{"compound": "amorphous SiO₂ with 4.1×10¹⁴ OH/cm²", "system": "bis(ethylcyclopentadienyl)ruthenium adsorbed on a full inhibitor layer of butyltrihydroxysilane (bound by Si(nBu)(OH)3 + H* → SiC4H11O2* + H2O; 2.8 per nm²), 1.45 nm² cell", "method": "transition-state theory on optB88-vdW//r2SCAN+rVV10", "remark": "not checked against measurements; one patch of a glass that a learned potential made; the slab has a lower form; with estimated vibrations", "Arrhenius activation energy of molecular desorption at 250 °C [eV]": 1.10, "decadic logarithm of the molecular desorption rate constant in s⁻¹ at 150 °C": 5.1, "decadic logarithm of the molecular desorption rate constant in s⁻¹ at 250 °C": 7.6, "decadic logarithm of the molecular desorption rate constant in s⁻¹ at 350 °C": 9.3}